DFT results

## P4S10 (R-3)
r2SCAN+D4 results
volume: 26.7 Å³ per atom

## strontium fluoride (SrF) (Fm-3m)
DFT (PBE) results
volume: 22.4 Å³ per atom

## KHg2Tl intermetallic (P63/mmc)
r2SCAN meta-GGA results
formation energy: -0.19 eV per atom

## rubidium thorium uranium oxide (Rb2ThUO6) (P4/mmm)
r2SCAN meta-GGA results
calculated band gap: 0.73 eV

## cobalt silicide (Co3Si) (P63/mmc), double counting: fixed, kelvin: 600
PBEsol+DMFT at 600 K with a fixed double counting, paramagnetic results
paramagnet's gap by DMFT: 0.0 eV
mass enhancement by DMFT: 1.7
electronic heat capacity coefficient γ by DMFT, per formula unit: 22.9 mJ/(mol K²)
paramagnet's largest lasting local moment along one axis by DMFT: 0.4 μB
largest instantaneous local moment along one axis by DMFT: 1.47 μB
experiment: Co3Si (phase not stated): band gap = 0 eV (metallic, no gap)

## PdTeS (P21), start: r²SCAN
GW (G0W0 from r2SCAN) results
calculated band gap: 1.10 eV

## NaPbP2Se6 (Pc)
r2SCAN meta-GGA results
density: 4.91 g/cm³
energy above competing phases: 54 meV/atom
cohesive energy: 3.01 eV/atom
states at Fermi level: 0.71 per eV per atom

## ilmenite LiNbO3
r2SCAN meta-GGA results
formation energy: -2.77 eV per atom
experiment: LiNbO3 (R3c): formation enthalpy = -1338 kJ/mol